Within PBEsol, beryllium lead nitride (BePbN2) (I-42d) (in the unit cell of BeGeN2) is found to have a C33 of 419.7 GPa, a C44 of 136.8 GPa, a Poisson's ratio (Voigt–Reuss–Hill average) of 0.398, a speed of sound (longitudinal, polycrystalline) of 6.503 km s⁻¹, a speed of sound (shear waves, polycrystal) of 2.672 km s⁻¹ and a Debye temperature from elastic constants of 429.8 K.